DFT results

[RPBE] a single Sb adatom at a close-packed step of V(110) (remark: the same calculation in r2SCAN+rVV10 missed its lab check on barriers; the program warned about an electronic state): barrier for descending the step by a hop, from its upper edge = 1.030 eV, Ehrlich-Schwoebel barrier by a hop (descent saddle less terrace saddle) = 0.896 eV